Q: What does vdW-DF-C09 give for neutral Au<sub>In</sub> in Au<sub>3</sub>In<sub>4</sub> [I-43d] (supercell of 28 atoms, under gold-rich conditions) (remark: doubtful: it includes the strain energy of another functional's geometry)?
A: The formation energy E<sub>f</sub> is 0.21 eV.

Task: estimate the r2SCAN meta-GGA result for neutral Va<sub>Ca</sub> in Li<sub>2</sub>BaCaP<sub>2</sub> [P-3m1] (supercell size: 54 atoms, reference: pure elements).
Answer: formation energy E<sub>f</sub> 3.29 eV

Q: What does MACE-MPA-0 (machine-learned potential) give for a neutral Fe-on-Co antisite (site 2 of 2) in Fe4Co3Ni [R-3m] (32-atom cell, from the pure elements)?
A: The formation energy E<sub>f</sub> is 0.08 eV.

Q: What does r2SCAN+D3(BJ) give for neutral C<sub>i</sub> in Ca<sub>8</sub>AuBi<sub>5</sub> [I-4] (supercell size: 28 atoms, reference: pure elements)?
A: The formation energy E<sub>f</sub> is 3.15 eV.

Task: estimate the MACE-MPA-0 (machine-learned potential) result for neutral Va<sub>Sn</sub> (site 2 of 2) in PbCdSn<sub>2</sub>Se<sub>4</sub> [Pm] (supercell size: 32 atoms, reference: pure elements) (remark: doubtful: it includes the strain energy of another functional's geometry).
Answer: formation energy E<sub>f</sub> 0.63 eV

Task: estimate the r2SCAN+rVV10 result for neutral Zn<sub>i</sub> in MgZnO<sub>2</sub> [Pmc2<sub>1</sub>] (supercell size: 32 atoms, reference: pure elements).
Answer: formation energy E<sub>f</sub> 4.39 eV

Task: estimate the PET-OMat-S (machine-learned potential) result for neutral Va<sub>N</sub> in Sc<sub>9</sub>Al<sub>3</sub>N<sub>2</sub> [P-3m1] (supercell size: 28 atoms, reference: pure elements).
Answer: formation energy E<sub>f</sub> 4.58 eV

Q: What does DFT (PBEsol) give for neutral Hf<sub>Au</sub> in Hf<sub>4</sub>AuSnN<sub>2</sub> [P-6m2] (supercell size: 32 atoms, reference: pure elements)?
A: The formation energy E<sub>f</sub> is 1.43 eV.

Task: estimate the r2SCAN meta-GGA result for neutral Va<sub>La</sub> in LaY<sub>3</sub>O<sub>6</sub> [R3] (supercell size: 70 atoms, reference: pure elements).
Answer: formation energy E<sub>f</sub> 12.94 eV

Q: What does revTPSS give for neutral Va<sub>Yb</sub> in Ba<sub>2</sub>YbReO<sub>6</sub> [Fm-3m] (supercell size: 40 atoms, reference: pure elements) (remark: doubtful: it includes the strain energy of another functional's geometry)?
A: The formation energy E<sub>f</sub> is 5.78 eV.

Q: What does DFT (PBEsol) give for neutral Va<sub>S</sub> (site 2 of 4) in MgPb<sub>6</sub>S<sub>7</sub> [P-1] (supercell size: 28 atoms, reference: pure elements)?
A: The formation energy E<sub>f</sub> is 2.25 eV.

Task: estimate the HSE06 hybrid DFT result for a neutral Ti vacancy in TiS2 [I4/m] (36-atom cell, S-rich) (remark: doubtful: it includes the strain energy of another functional's geometry).
Answer: formation energy E<sub>f</sub> 2.05 eV

Q: What does MACE-MPA-0 (machine-learned potential) give for neutral Va<sub>Sr</sub> in Cs<sub>2</sub>SrCdCl<sub>6</sub> [Fm-3m] (supercell size: 40 atoms, reference: pure elements)?
A: The formation energy E<sub>f</sub> is 8.14 eV.

Q: What does r2SCAN meta-GGA give for neutral Va<sub>As</sub> (site 1 of 4) in Al<sub>3</sub>As<sub>2</sub>Sb [Pm] (supercell size: 48 atoms, reference: pure elements)?
A: The formation energy E<sub>f</sub> is 4.18 eV.

Q: What does r2SCAN meta-GGA give for a neutral Mo vacancy in TaMoFe4 [F-43m] (24-atom cell, from the pure elements) (remark: doubtful)?
A: The formation energy E<sub>f</sub> is 2.96 eV.

Task: estimate the DFT (PBEsol) result for neutral He<sub>i</sub> in Sr<sub>2</sub>Bi<sub>2</sub>O<sub>2</sub>Te<sub>3</sub> [C2/m] (supercell size: 27 atoms, reference: pure elements).
Answer: formation energy E<sub>f</sub> 0.75 eV